First-principles data

PBEsol run on Ge2MoSi4W2 (Imm2, no. 44) finished: density of electronic states g(E) within roughly 0.4 eV on either side of the Fermi level = 0.168 states/eV per atom
PBE run on PbFCl-type ClFSr finished: cell parameter a = 4.171 Å, lattice parameter c = 7.056 Å, density = 3.844 g/cm^3, average nearest-neighbor distance = 2.722 Å, average bond length from Sr to its 4 closest atoms = 2.521 Å [observed: a = 4.126 Å (PbFCl type)]
PBEsol run on RuO2 (ruthenium(IV) oxide) (P42/mnm, no. 136), O_i^{×} defect, 24-atom host supercell finished: density of electronic states g(E) within roughly 0.4 eV on either side of the Fermi level = 0.629 states/eV per atom
PBEsol run on AlAuFeMn (F-43m, no. 216), Co_Au defect, 1/8 substitution finished: density of electronic states g(E) within roughly 0.4 eV on either side of the Fermi level = 0.609 states/eV per atom, near-EF spin polarization = 27.65 %, net spin magnetisation per cell = 37.81 Bohr magnetons, max. atomic spin moment ms = 3.022 Bohr magnetons
PBE run on BiNiPdSb (P3m1, no. 156), (11-20) facet, 8.3-Å-thick slab finished: average nearest-neighbor distance = 2.599 Å, film thickness (nucleus to nucleus) = 6.425 Å, shortest interatomic contact = 2.518 Å
LDA run on CoFe, (110) film, about 12 Å thick, with Al for the outermost Fe finished: average nearest-neighbor distance = 2.348 Å, geometric thickness (center to center of the outermost atoms) = 10.07 Å, distance from a substituted site to the nearest host atom in the film = 2.409 Å
r2SCAN run on B6Ni20Sn3 (Fm-3m, no. 225), Fe_Ni defect (3-fold site), 1/20 substitution (remark: doubtful: the moment doesn't fit the electron count, so bands are partly filled on this k-mesh) finished: calculated gap between the highest occupied and lowest unoccupied levels = 0.000 eV
AM05 run on As3Ca2Cs3Rb2 (Imm2, no. 44) (remark: doubtful: the gap is so narrow that the bands may be inverted) finished: hole effective mass mh* harmonically averaged over directions = 0.614 m0
LDA run on Cu4Pt (R-3m, no. 166), (10-11) facet, 6.7-Å-thick slab finished: calculated band gap = 0.0 eV
PBEsol run on CHf2N3Zr2 (R3m, no. 160), (11-20) facet, 4.8-Å-thick slab finished: E_vac − EF = 3.4 eV
LDA run on β-silicon nitride (P63/m, no. 176), (0001) facet, 4.3-Å-thick slab finished: electron affinity χ = 4.8 eV [observed: Si3N4 (amorphous): electron affinity 2.1 eV]
PBE run on IrO4Ti (Cmmm, no. 65), V_Ti^{×} defect, 24 atoms per supercell, pure elements as reference finished: defect formation energy = 9.2 eV